First-principles data

The reaction [C2H5O]* + MoOCl4 → Cl* + [C2H5O]MoOCl3 at a full inhibitor layer of ethanol (bound by EtOH + OH* → C2H5O* + H2O; 3.4 per nm²), less one molecule per cell, on amorphous SiO2 with 4.1 OH per nm² (1.45 nm² cell) was studied in r²SCAN+rVV10 (remark: not checked against measurements; one patch of a glass that a learned potential made; the slab has a lower form), where its transition-state energy relative to the separated reactants equals 0.36 eV, its Ea from the adsorbed state equals 1.36 eV, its reaction energy before product desorption, relative to the separated reactants equals -0.49 eV and its overall energy change of reaction from isolated reactants to isolated products equals 0.07 eV.